compound; space group; functional; result
Zn2As2O7; C2/c, no. 15; r2SCAN meta-GGA; "first-neighbor distance r(As–O) 1.65 Å; first-neighbor distance r(Zn–O) 1.94 Å"
Tl3CeY2Se6; C2/m; r²SCAN+rVV10; "first-neighbor distance r(Y–Se) 2.87 Å; first-neighbor distance r(Ce–Se) 2.96 Å; first-neighbor distance r(Tl–Se) 3.26 Å"
IrGaSn; I4/mmm, no. 139; r2SCAN meta-GGA; "first-neighbor distance r(Ir–Ga) 2.59 Å; first-neighbor distance r(Ir–Sn) 2.74 Å"
TiV2Mo; Immm, no. 71; r2SCAN meta-GGA; "first-neighbor distance r(V–Mo) 2.57 Å; first-neighbor distance r(Ti–Mo) 2.69 Å"
MnZn2; P6/mmm; r2SCAN meta-GGA; "nearest-neighbour Zn–Zn distance 2.44 Å; nearest-neighbour Mn–Mn distance 2.77 Å"
Ti2Se; C2/m, no. 12; r2SCAN meta-GGA; first-neighbor distance r(Ti–Se) 2.57 Å
CeHg2F8; I-42m, no. 121; r2SCAN meta-GGA; "first-neighbor distance r(Ce–F) 2.17 Å; first-neighbor distance r(Hg–F) 2.22 Å"
Pd8AlP2; C2/m, no. 12; r2SCAN meta-GGA; "first-neighbor distance r(Pd–P) 2.34 Å; first-neighbor distance r(Pd–Al) 2.56 Å"
RaPa4O10; I4/mmm, no. 139; r2SCAN meta-GGA; "first-neighbor distance r(Pa–O) 2.21 Å; first-neighbor distance r(Ra–O) 2.77 Å"
La2BiSe; R-3m; r²SCAN+rVV10; "first-neighbor distance r(La–Se) 3.11 Å; first-neighbor distance r(La–Bi) 3.25 Å"
CoPt2; Immm, no. 71; r2SCAN meta-GGA; "nearest-neighbour Pt–Pt distance 2.66 Å; first-neighbor distance r(Co–Pt) 2.68 Å"
BaCu2V2O8; I-42d, no. 122; r2SCAN meta-GGA; "first-neighbor distance r(V–O) 1.67 Å; first-neighbor distance r(Cu–O) 1.92 Å; first-neighbor distance r(Ba–O) 2.75 Å"